* C$_{13}$H$_9$NO$_6$ [#2]: r2SCAN+rVV10 formation energy -0.3 eV per atom
* Mn8Si2B3 [Pmmn]: r²SCAN nearest neighbours (B–B) 1.78 Å, nearest neighbours (Mn–B) 2.06 Å, nearest neighbours (Mn–Si) 2.43 Å
* magnesium manganese ruthenium carbide MgMnRu$_2$C [#123]: r²SCAN largest spin moment within a sphere 2.94 μB
* C$_{16}$H$_6$Cl$_2$N$_4$ [#14]: r2SCAN+rVV10 energy above hull 372 meV/atom, cohesive energy 5.55 eV/atom, density 1.75 g/cm³